First-principles data

amorphous In-Ga-Zn oxide (In:Ga:Zn = 4:2:3), O vacancy holding one H (charge 0; as H on metal; the missing O was bonded to 2 In and 1 Zn; nearest metals Zn at 1.8 Å, In at 1.8 Å, In at 3.3 Å, Ga at 3.5 Å and In at 3.5 Å) by HSE06 on r2SCAN geometries (remark: not checked against measurements; a learned potential made the glass; it may ionize in a larger cell; this form is never the stable one in HSE06) → standard deviation of the whole ESR pattern from In, Ga and H hyperfine splittings 497.5 mT, standard deviation of the whole ESR pattern from In, Ga and H hyperfine splittings (without the nucleus that adds most) 19.0 mT, participation ratio of the spin (as a share of a cell of about 170 atoms) 0.033
amorphous In-Ga-Zn-O (In:Ga:Zn = 2:1:1), O vacancy with one H 2.3 Å away (charge 0; as H on metal; the missing O was bonded to 4 In; the metals nearest to the vacant site are In at 1.9 Å, In at 2.3 Å, In at 2.6 Å, In at 2.8 Å and In at 3.5 Å) by DFT-r2SCAN (remark: not checked against measurements; a learned potential made the glass; this form is never the stable one in HSE06) → standard deviation of the whole ESR pattern from In, Ga and H hyperfine splittings 336.5 mT, standard deviation of the whole ESR pattern from In, Ga and H hyperfine splittings (without the nucleus that adds most) 36.0 mT, participation ratio of the spin (as a share of a cell of about 170 atoms) 0.041